| crystal | symmetry | case | theory | remark | result |
|---|---|---|---|---|---|
| Ta₃Mo₅ | P4/mmm | neutral v(Mo) (next to 2 Mo and 6 Ta), 32-atom supercell | HSE06 hybrid DFT | - | density of states within about 0.4 eV of the Fermi energy 0.574 states/eV per atom |
| SrAuSi | P6̄m2 | Pb(Si), substitution level 1/8 | TM | - | density of states within about 0.4 eV of the Fermi energy 0.545 states/eV per atom |
| MoIr₅ (010) surface | C2/m | thickness t = 7.7 Å | r2SCAN+SOC | doubtful: it includes the strain energy of another functional's geometry | specific surface energy 3.27 J m-2 |
| Pt2Se3Te | C2/m | - | rev-vdW-DF2 | - | mean separation ⟨d⟩ between tellurium and its 3 closest neighbors 2.658 angstrom |
| Mg₂HgZnS₄ | P3m1 | - | HSE06 hybrid DFT | - | a 4.008 angstrom; cell length c 13.10 angstrom; mass density 4.035 g/cc; mean distance to the closest neighbouring atom 2.429 angstrom; shortest interatomic contact 2.353 angstrom |
| MgIn12Sn3 | P4/mmm | neutral Mg-on-In antisite (site 4 of 5), 32-atom cell, from the pure elements | DFT (PBEsol) | - | E_form -0.27 eV |
| Si₆Ge₅S | P3m1 | distant dopant pair | r2SCAN meta-GGA | - | calculated electronic gap between occupied and empty levels 0.000 eV |
| NaAg₃S₂ | Fd3̄m | Cu(Ag), substitution level 1/12 | DFT (PBEsol) | - | energy of substitution -0.11 eV |